DFT results

At the DD-PBE0 on HSE06 geometries level, the Nb-Sr pair (Nb_Zr–Sr_Zr) in baddeleyite (ZrO2) (charge -2, spin 1/2, about C1 symmetry, nucleus: Zr with 7 O at 1.99 to 2.31 Å, 3.92 Å from the atom with the most spin) (remark: not checked against measurements) shows a ⁹¹Zr nuclear quadrupole coupling constant (NQCC) of -34.9 MHz. At the HSE06-D3(BJ)//r2SCAN+rVV10 level, the etch reaction GaF3(s) + CH3SH(g) → GaF2(SCH3)(g) + HF(g) of solid GaF3 (R-3c) (remark: only r2SCAN+rVV10 has a lab check's verdict) shows a net reaction energy per atom removed of 2.18 eV.